Simulation summary

At the DFT (r2SCAN) level, an O atom (bonded to 1 Ga and 2 Zn; 3.34 Å from the defect) at an O vacancy holding two H (charge +2; as one H on metal and a hydroxyl; the missing O was bonded to 1 In and 3 Zn; nearest metals Zn at 1.9 Å, In at 1.9 Å, Zn at 2.0 Å, Zn at 3.1 Å and Zn at 3.2 Å) in a-InGaZnO4 at a low density of 4.75 g/cm³ (remark: not checked against measurements; a learned potential made the glass; without the cell's charged background, about 0.2 eV higher per unit of positive charge; with the core hole its sign may differ) shows an initial-state chemical shift of the O 1s binding energy from its mean in the defect-free film of -0.08 eV and a ΔEB(O 1s, initial state) with respect to the same site in the defect-free cell of 0.06 eV.
According to DFT (r2SCAN), an O atom (bonded to 2 In, 1 Ga and 1 Zn; 2.72 Å from the defect) at interstitial H (charge +1; as a hydroxyl; nearest metals Zn at 2.5 Å, In at 2.6 Å, In at 2.7 Å, In at 2.9 Å and In at 3.2 Å) in amorphous 2:1:1 indium-gallium-zinc oxide (remark: not checked against measurements; a learned potential made the glass; without the cell's charged background, about 0.2 eV higher per unit of positive charge; with the core hole its sign may differ) has an initial-state chemical shift of the O 1s binding energy from its mean in the defect-free film of 0.27 eV and a ΔEB(O 1s, initial state) with respect to the same site in the defect-free cell of 0.03 eV.